## MgNi₂Ga (Fm3̄m, #225)
r2SCAN results
cell parameter a: 5.847 Å
theoretical density: 7.025 g/cc
average nearest-neighbor distance ⟨dNN⟩: 2.532 Å
closest atom–atom distance: 2.532 Å